DFT results

When a MoGe<sub>2</sub>(001)/body-centered cubic W(110) stack is calculated with r2SCAN+rVV10, the ideal work of separation is 4.33 J/m², the shortest interfacial contact distance is 2.45 Å and the ΔΦ (film relative to the substrate) is -0.74 eV.